{"compound": "amorphous Si86Li14 oxide", "method": "r2SCAN meta-GGA", "remark": "a learned potential made the glass", "ε(0)": 4.64}